Ti3Ta3Al2C4 (space group P-3m1), gallium-on-aluminum substitution (GaAl), 25% Ga; GGA-PBEsol; N(E) within ~0.4 eV of EF 0.295 states/eV per atom